Calculated properties

Q: What does a learned potential, on a structure that it relaxed and DFT didn't give for WTi2Hf (space group F-43m, #216) (partner: sapphire(0001))?
A: The work of adhesion to sapphire(0001) by a learned potential, on a structure that it relaxed and DFT didn't is 3.36 J/m².